r2SCAN+U predicts that CaCu3Mn2Ru2O12 [C2/m] has a local magnetic moment on Mn of 3.31 Bohr magnetons and a local magnetic moment on Ru of -1.20 Bohr magnetons. r2SCAN+U gives CrCmO4 [I4_122] a local magnetic moment on Cr of 0.88 Bohr magnetons and a local magnetic moment on Cm of 6.42 Bohr magnetons. DFT-r2SCAN predicts that antiperovskite Fe3NiN has a local magnetic moment on Fe of 2.57 Bohr magnetons, a local magnetic moment on Ni of 0.85 Bohr magnetons and a local magnetic moment on N of 0.05 Bohr magnetons. DFT-r2SCAN gives Ti5CoAs2 [I4/mcm] a local magnetic moment on Co of 0.68 Bohr magnetons. DFT-r2SCAN predicts that scheelite-type europium(II) tungstate has a local magnetic moment on Eu of 6.66 Bohr magnetons and a local magnetic moment on W of 0.06 Bohr magnetons. DFT-r2SCAN gives Sr2MnPd3Ge4 [P-4m2] a local magnetic moment on Mn of 3.78 Bohr magnetons. r2SCAN+U gives RbCrF6 [R-3] a local magnetic moment on Cr of 0.87 Bohr magnetons. DFT-r2SCAN predicts that Ni2PtGa [P4/mmm] has a local magnetic moment on Ni of 0.51 Bohr magnetons and a local magnetic moment on Pt of 0.11 Bohr magnetons.